Calculated properties

1. Hf4CaS8 in R-3m, Va_{S}^{×} (3-fold site), 26 atoms per supercell: HISS density of states within about 0.4 eV of the Fermi energy 0.314 states/eV per atom
2. Al2La2Ge in Cmcm, Va_{La}^{×} (12-fold site), 30 atoms per supercell: LDA density of states within about 0.4 eV of the Fermi energy 0.645 states/eV per atom
3. Al2CoIr2HfTi2 in P-4m2: r²SCAN density of states within about 0.4 eV of the Fermi energy 0.650 states/eV per atom
4. AlNb3C2N2 in P3m1, Al_{Nb}^{×} (next to 1 C and 3 N), 32 atoms per supercell: rMS-RPBEl density of states within about 0.4 eV of the Fermi energy 0.321 states/eV per atom
5. InAgAu in P3m1, Zn_{In} (site 4 of 4), 1 of 16 replaced: r²SCAN density of states within about 0.4 eV of the Fermi energy 0.281 states/eV per atom
6. Pd4LaSe2 in P42/mnm, S_{Se}, 1 of 8 replaced: HSE06 density of states within about 0.4 eV of the Fermi energy 0.356 states/eV per atom
7. ScSb in P63/mmc: r²SCAN (remark: doubtful) density of states within about 0.4 eV of the Fermi energy 0.175 states/eV per atom
8. TaNi3 in P63/mmc, neutral Ni vacancy, 24-atom cell: r2SCAN+rVV10 density of states within about 0.4 eV of the Fermi energy 0.533 states/eV per atom
9. TiCo6Sn6 in P6/mmm: BEEF-vdW density of states within about 0.4 eV of the Fermi energy 1.010 states/eV per atom, electron spin polarization in an energy window around E_F 3.16 %, maximum spin magnetic moment on a single atom 0.609 Bohr magnetons
10. V3Te in Pm-3n: SCAN density of states within about 0.4 eV of the Fermi energy 0.618 states/eV per atom
11. ruthenium: r²SCAN density of states within about 0.4 eV of the Fermi energy 0.777 states/eV per atom
12. PtW3 in Pm-3n: TPSS density of states within about 0.4 eV of the Fermi energy 0.884 states/eV per atom
13. Cu7In6 in R-3m: BEEF-vdW density of states within about 0.4 eV of the Fermi energy 0.335 states/eV per atom
14. Ba2Cu4AsSb3 in C222, Cd substituting for Sb (4-fold site), 1 in 9: r²SCAN density of states within about 0.4 eV of the Fermi energy 0.328 states/eV per atom
15. Pt11PdTe6 in P1, dopants close together: r2SCAN+SOC density of states within about 0.4 eV of the Fermi energy 0.449 states/eV per atom
16. Al2CuZn2Te6 in P1: LDA density of states within about 0.4 eV of the Fermi energy 0.364 states/eV per atom
17. bcc Fe in Im-3m, Al substituting for Fe, 1 in 32: LDA density of states within about 0.4 eV of the Fermi energy 1.008 states/eV per atom, electron spin polarization in an energy window around E_F 25.81 %, total spin moment per cell 62.86 Bohr magnetons, maximum spin magnetic moment on a single atom 2.079 Bohr magnetons
18. PtLi3NaO4 in Cm: r²SCAN (remark: doubtful: a missing or small moment may come from starting with too little spin, or none) density of states within about 0.4 eV of the Fermi energy 0.686 states/eV per atom
19. D019 GaFe3, Ni_{Ga}, 1 of 6 replaced: PBEsol density of states within about 0.4 eV of the Fermi energy 1.024 states/eV per atom, electron spin polarization in an energy window around E_F 11.43 %, total spin moment per cell 34.37 Bohr magnetons, maximum spin magnetic moment on a single atom 2.002 Bohr magnetons
20. Mn4NbTi3 in Pmmm: PBEsol density of states within about 0.4 eV of the Fermi energy 1.019 states/eV per atom
21. Pt2PdSb2 in R-3m, Si_{Sb}, 1 of 14 replaced: HSE06 density of states within about 0.4 eV of the Fermi energy 0.307 states/eV per atom
22. In3Cu8Hf in P3m1, Va_{In}^{×} (next to 12 Cu and 4 In), 36 atoms per supercell: PBEsol density of states within about 0.4 eV of the Fermi energy 0.305 states/eV per atom
23. Ti5Se4 in I4/m, I_{Se}, 1 of 12 replaced: r²SCAN density of states within about 0.4 eV of the Fermi energy 0.716 states/eV per atom
24. Sr2PtCu3As4 in P-4m2, Pb substituting for As (site 2 of 3), 12.5% Pb: HSE12s density of states within about 0.4 eV of the Fermi energy 0.281 states/eV per atom
25. V6MoFe in Pm-3, neutral Mo vacancy, 32-atom cell: LDA density of states within about 0.4 eV of the Fermi energy 1.184 states/eV per atom
26. Al8MgSr3 in R3m: AM05 density of states within about 0.4 eV of the Fermi energy 0.554 states/eV per atom
27. In2ZnTi9 in P4/mmm, Va_{In}^{×}, 24 atoms per supercell: r²SCAN density of states within about 0.4 eV of the Fermi energy 1.320 states/eV per atom
28. L12 Pt3In in Pm-3m, Bi substituting for Pt, 16.7% Bi: r²SCAN density of states within about 0.4 eV of the Fermi energy 0.418 states/eV per atom
29. Au2Pd3NiTa2 in C222: r²SCAN density of states within about 0.4 eV of the Fermi energy 0.599 states/eV per atom, G_Hill 68.78 GPa, E_Hill 187.1 GPa, energy of mixing ΔE_mix (reference states: TaPd2Au and TaNi2Au, both in space group I4/mmm) 25.46 meV/atom, Poisson's ratio (Hill) 0.360, polycrystalline longitudinal sound velocity 4.524 km/s
30. AlPd6Fe in P4/mmm, Pb_{Al}, 1 of 4 replaced: PBEsol density of states within about 0.4 eV of the Fermi energy 0.805 states/eV per atom, electron spin polarization in an energy window around E_F -14.70 %, total spin moment per cell 17 Bohr magnetons, maximum spin magnetic moment on a single atom 3.308 Bohr magnetons
31. Ir7Ru9 in P3m1, Au_{Ru} (site 8 of 9), 11.1% Au doping: MS1 density of states within about 0.4 eV of the Fermi energy 0.876 states/eV per atom
32. WSi7GeC7 in Cm, dopants close together: HSE06 density of states within about 0.4 eV of the Fermi energy 0.105 states/eV per atom